DFT results

[DFT (PBEsol)] Pt3Bi4Te2 (space group P31m), (10-10) surface, 12.2 Å film: surface energy = 0.75 J m⁻²
[DFT (LDA)] CoSBr (space group C2/m), atomically thin sheet, 2 layers: IP = 5.63 eV
[DFT (LDA)] TiTa2VSi8 (space group C2), neutral Ta vacancy (Vac_Ta), 36-atom cell, from the pure elements (remark: doubtful: it includes the strain energy of another functional's geometry): defect formation energy = 1.35 eV
[hybrid DFT (HSE06)] Ba3MgGe2 (space group Ibam), (010) slab, 15.3 Å film: mean nearest-neighbour distance = 3.091 Å, z_max − z_min of the slab's atomic positions = 12.99 Å, closest atom–atom distance = 2.904 Å
[hybrid DFT (HSE06)] ordered Cd0.8Zn0.2Se0.4Te0.6 (space group C2), As dopant on a Te site (As_Te) (site 3 of 3), 1 in 9 (remark: doubtful: it includes the strain energy of another functional's geometry): substitution energy = 1.89 eV
[SG4] ordered Sr0.5Ca0.5CrO4 (space group I-4m2), (100) slab, 3.7 Å film (remark: doubtful: it includes the strain energy of another functional's geometry): surface energy = 0.27 J m⁻²
[DFT (r2SCAN)] L12 NbRu3, (311) slab, 4.6 Å film: theoretical E_gap = 0.00 eV; vs expt.: bulk NbRu3 (phase not stated): band gap 0 eV (a metal, no gap)
[PET-OMAD-S+D3(BJ) (machine-learned potential)] ordered Ga0.25Al0.75As0.5Sb0.5 (space group Pm): Θ_D (elastic) = 300.2 K
[hybrid DFT (HSE06)] SrCoSeO6 (space group P312), (11-20) slab, 7.3 Å film: conduction band minimum below the vacuum level = 5.28 eV
[r2SCAN+SOC] UMoC2 (space group Pnma), (001) slab, 16.5 Å film (remark: doubtful: it includes the strain energy of another functional's geometry): surface energy = 3.09 J m⁻²
[hybrid DFT (HSE06)] BaFeO3 (space group Pm-3m): D(E) averaged from about 0.4 eV below to about 0.4 eV above E_F = 0.088 states/eV per atom, degree of spin polarisation around E_F = 98.04 %, highest spin moment of any atom = 3.664 μB
[DFT (PBEsol)] Sc5Sn3 (space group P63/mcm), neutral Sn vacancy (V_Sn), 32-atom cell: D(E) averaged from about 0.4 eV below to about 0.4 eV above E_F = 0.886 states/eV per atom
[DFT (r2SCAN)] TiNbMoCo (space group Imm2), (100) slab, 6.4 Å film: electron work function = 3.93 eV
[OFR2] Ag2SbTe2Se (space group Cmc21) (remark: doubtful: it includes the strain energy of another functional's geometry): ΔH_f = -0.03 eV/atom
[SOGGA11] In2Sb4S8ClF (space group Cm) (remark: doubtful: it includes the strain energy of another functional's geometry): ΔH_f = -0.40 eV/atom
[DFT (r2SCAN)] Cu2InFeSe4 (space group I-42m), (100) slab, 5.6 Å film: D(E) averaged from about 0.2 eV below to about 0.2 eV above E_F = 0.449 states/eV per atom, degree of spin polarisation around E_F = 95.86 %, highest spin moment of any atom = 3.281 μB
[r2SCAN+D3(BJ)] Y2SiSe (space group R-3m), (10-10) slab, 3.5 Å film: electron work function = 4.05 eV
[PET-OMat-S (machine-learned potential)] ordered ZnSi0.5Ge0.5P1.5Sb0.5 (space group P1): Voigt–Reuss–Hill shear modulus = 42.85 GPa, E_Hill = 106.0 GPa, highest zone-center phonon frequency of the computed cell = 439.4 cm⁻¹, formation energy referenced to the C2 phases of Zn2Si2P3Sb and Zn2Ge2P3Sb = 0.470 meV/atom, Poisson's ratio from the Hill-averaged bulk and shear moduli = 0.236, longitudinal wave velocity of the polycrystalline aggregate = 5.418 km s⁻¹
[DFT (LDA)] Mg2CrCo3S8 (space group R-3m), Sn substituting for Co, 1 in 6 (remark: not the ground state; doubtful: it includes the strain energy of another functional's geometry): substitution energy = 0.38 eV
[OFR2] Pt (space group I4/mmm), (110) surface, 16.6 Å film: D(E) averaged from about 0.2 eV below to about 0.2 eV above E_F = 1.221 states/eV per atom
[BEEF-vdW] Sr8Sb5S (space group I-4), neutral Sr interstitial, 28-atom cell: D(E) averaged from about 0.4 eV below to about 0.4 eV above E_F = 0.011 states/eV per atom
[N12] ordered Mg0.4Cd0.2Zn0.4Se (space group Imm2): harmonic average of the effective mass of holes over crystal directions = 0.596 m_0
[DFT (r2SCAN)] MgCuP (space group P-62m), (10-10) surface, 21.7 Å film: IP = 2.93 eV
[DFT (PBEsol)] HfTa3C3 (space group R3m), Nb dopant on a Ta site (Nb_Ta) (site 3 of 3), 1 in 12: D(E) averaged from about 0.4 eV below to about 0.4 eV above E_F = 0.420 states/eV per atom